formula, symmetry, theory, DOS within ~0.2 eV of EF [states/eV per atom]
ZnWN2, P63mc, PBEsol+SOC, 0.040
tetragonal Ti₅ZnGa₂, "I4/mmm, no. 139", MN12-L, 0.847